DFT results

crystal  space group  case  theory  result
N3 Nb1 Ta1 Ti1  P3m1  -  PBEsol  N(E) within ~0.2 eV of E<sub>F</sub> 0.415 states/eV per atom
Ta3Nb3Pb2  R32  +2.4% biaxial strain in the (0001) plane  PBE  N(E) within ~0.2 eV of E<sub>F</sub> 0.948 states/eV per atom; strain-induced change in total energy 7.696 meV/atom; mean in-plane stress σ<sub>∥</sub> (positive = tensile) 3.265 GPa
LiFeAs  P4/nmm  -  PBE  N(E) within ~0.2 eV of E<sub>F</sub> 0.700 states/eV per atom; spin polarization ratio near the Fermi energy -32.59 %; maximum atom-resolved spin moment 1.318 Bohr magnetons
Ba1 Hg1  Pm-3m  -  PBEsol  N(E) within ~0.2 eV of E<sub>F</sub> 0.677 states/eV per atom; Fermi velocity averaged over the Fermi surface 6.878 10⁵ m/s; ħω_p (directional average) 5.094 eV; direction-averaged ρλ 13.97 10⁻¹⁶ Ω m²
C1 N2 Ta6  C2/m  biaxially strained by -2.4% in the (001) plane  r2SCAN  N(E) within ~0.2 eV of E<sub>F</sub> 0.383 states/eV per atom; strain-induced change in total energy 20.34 meV/atom; mean in-plane stress σ<sub>∥</sub> (positive = tensile) -10.47 GPa
Co2 Fe3 Pt1  Cmmm  -  rSCAN  N(E) within ~0.2 eV of E<sub>F</sub> 0.691 states/eV per atom; spin polarization ratio near the Fermi energy -59.04 %; maximum atom-resolved spin moment 3.113 Bohr magnetons
LiOsO3  R-3c  +3% biaxial strain in the (10-10) plane, other dimensions held  PBE  N(E) within ~0.2 eV of E<sub>F</sub> 0.608 states/eV per atom; strain-induced change in total energy 21.81 meV/atom; mean in-plane stress σ<sub>∥</sub> (positive = tensile) 10.59 GPa
C2 Cu1 N2 Se2  -  isolated sheet, in the unit cell of CuC<sub>2</sub>N<sub>2</sub>S<sub>2</sub>  r2SCAN+SOC  N(E) within ~0.2 eV of E<sub>F</sub> 0.397 states/eV per atom
layered perovskite Sr<sub>2</sub>RuO<sub>4</sub>  I4/mmm  under +0.75% shear between [100] and [001]  PBE  N(E) within ~0.2 eV of E<sub>F</sub> 0.508 states/eV per atom; spin polarization ratio near the Fermi energy 9.49 %; maximum atom-resolved spin moment 0.191 Bohr magnetons; strain-induced change in total energy 0.152 meV/atom; stress in shear 0.464 GPa
Ga2 N1 P1  R3m  -  r2SCAN  N(E) within ~0.2 eV of E<sub>F</sub> 0.061 states/eV per atom
Re1 S4 W1  -  isolated sheet  PBEsol+SOC  N(E) within ~0.2 eV of E<sub>F</sub> 0.530 states/eV per atom
La1 O3 Ti1  R-3c  -  SCAN  N(E) within ~0.2 eV of E<sub>F</sub> 0.448 states/eV per atom
Sn3TeSSe4  Cm, no. 8  on the lattice of Pt3TeSSe4  r2SCAN  N(E) within ~0.2 eV of E<sub>F</sub> 0.245 states/eV per atom
In1 Te1  Fm-3m  -  PBEsol  N(E) within ~0.2 eV of E<sub>F</sub> 0.452 states/eV per atom; Fermi velocity averaged over the Fermi surface 10.27 10⁵ m/s
O2 Ru1  P4<sub>2</sub>/mnm  -  PBEsol  N(E) within ~0.2 eV of E<sub>F</sub> 0.570 states/eV per atom
dhcp Al  -  under an applied pressure of 1.5 GPa  LDA  N(E) within ~0.2 eV of E<sub>F</sub> 0.396 states/eV per atom; Fermi velocity averaged over the Fermi surface 13.02 10⁵ m/s
S2 Te2 V1 W1  -  isolated sheet, in the unit cell of WMoS<sub>2</sub>Te<sub>2</sub>  r2SCAN  N(E) within ~0.2 eV of E<sub>F</sub> 0.345 states/eV per atom; spin polarization ratio near the Fermi energy -40.21 %; maximum atom-resolved spin moment 0.761 Bohr magnetons
Ni1 S1  P4/nmm  -  LDA (VWN)  N(E) within ~0.2 eV of E<sub>F</sub> 1.049 states/eV per atom; Fermi velocity averaged over the Fermi surface 3.394 10⁵ m/s
TiRuNiIr  P4mm  -  PBE  N(E) within ~0.2 eV of E<sub>F</sub> 0.928 states/eV per atom; Fermi velocity averaged over the Fermi surface 2.402 10⁵ m/s
WReS2Te2  P-6m2  -  PBE+D3(BJ)  N(E) within ~0.2 eV of E<sub>F</sub> 0.335 states/eV per atom
HfTa2C3  P-3m1  -  PBE  N(E) within ~0.2 eV of E<sub>F</sub> 0.269 states/eV per atom; ħω_p (directional average) 6.047 eV; free-carrier plasma energy in the ab plane 6.141 eV; c-axis Drude plasma frequency 5.852 eV; direction-averaged ρλ 10.85 10⁻¹⁶ Ω m²; (ρλ)_ab 10.52 10⁻¹⁶ Ω m²
ThSi  P63/mmc  -1.5% uniaxial strain along [0001]  PBEsol  N(E) within ~0.2 eV of E<sub>F</sub> 0.439 states/eV per atom; Fermi velocity averaged over the Fermi surface 2.847 10⁵ m/s; strain-induced change in total energy 4.221 meV/atom; uniaxial stress (+ tensile, − compressive) -2.748 GPa
RhCo  P-6m2  +1.2% biaxial strain in the (10-10) plane  PBE  N(E) within ~0.2 eV of E<sub>F</sub> 1.054 states/eV per atom; Fermi velocity averaged over the Fermi surface 3.708 10⁵ m/s; spin polarization ratio near the Fermi energy -23.03 %; maximum atom-resolved spin moment 1.988 Bohr magnetons
black As  -  -  LDA (VWN)  N(E) within ~0.2 eV of E<sub>F</sub> 0.091 states/eV per atom